| formula | space group | theory | result |
|---|---|---|---|
| ScPd₂InGa₂ | P3̄m1 | r2SCAN | colour CIELAB (L*) 78; colour CIELAB (a*) 6; colour CIELAB (b*) 9; colour CIELAB (C*) 10 |
| Hf₂CoAl₈ | P4/mmm | r2SCAN | electrons per atom (filled shells, Hf 5d) 3.5; band centre from the Fermi level (filled shells, Hf 5d) -2.92 eV; electrons per atom (filled shells, Co 3d) 8.2; band centre from the Fermi level (filled shells, Co 3d) -2.14 eV; electrons per atom (filled shells, Al 3p) 2.1; band centre from the Fermi level (filled shells, Al 3p) -4.08 eV |
| FeCo₃ | P4/nmm | r2SCAN | bulk modulus 202 GPa |
| Sr₂NiIr₃Sn₄ | P4̄m2 | r2SCAN | absorption of a small sphere in water (400 to 700 nm) 27 μm²/μm³; absorption of a small sphere in water (700 to 1350 nm) 5.8 μm²/μm³ |
| NiCu₆Au₁₂ | R3̄ | r2SCAN | states at the Fermi level 0.33 per eV per atom |
| Mg7Mn5O12 | P3m1 | r2SCAN+U shifted to the HSE06 gap | onset of direct absorption at 1 per μm 4.43 eV; theoretical onset above band gap 0.76 eV; onset of direct absorption at 10 per μm 5.19 eV; direct absorption at 589 nm 0.00 per μm; efficiency of an ideal solar cell 0.5 μm thick by direct absorption 0.0 % |
| Sc₃Au₁₁ | Immm | r2SCAN | width of hyperbolic range 0.00 eV; mean interband ε2 from 800 to 2500 nm 45 |
| TiCoRhGa | F-43m | r2SCAN | plasma frequency 2.99 eV; rms Fermi velocity 3.76 ×10⁵ m/s; resistivity times mean free path 21.8 ×10⁻¹⁶ Ω m² |
| MgZn₅ | Cmmm | r2SCAN | states at the Fermi level 0.27 per eV per atom |
| CsRb₂GeF₇ | P4/mbm | r2SCAN | electron mass (in the ab plane) 0.60 m_e; electron mass (along c) 0.61 m_e |
| Ni₂GaSe₃ | Cc | r2SCAN | field gradient Vzz (Ga) -2.70 ×10²¹ V/m²; field gradient's asymmetry (Ga) 0.51; quadrupole coupling size (Ga) 11.1 MHz; highest NQR line (Ga) 5.81 MHz |
| SrPtSn₂ | P2₁/m | r2SCAN | formation energy -0.81 eV/atom |